DFT results

* gaseous OEt, name: ethoxyl radical: ωB97X-D3(BJ) (remark: a structure keeps a stray imaginary mode) shortest C-H bond length 1.092 Å, longest C-H bond length 1.107 Å, C-C distance 1.522 Å, C-O bond length 1.368 Å
* gaseous MeCp⁻, singlet, anion of: methylcyclopentadienyl radical: ωB97X-D3(BJ) shortest C-H bond length 1.097 Å, longest C-H bond length 1.109 Å, shortest C-C bond length 1.416 Å, longest C-C bond length 1.509 Å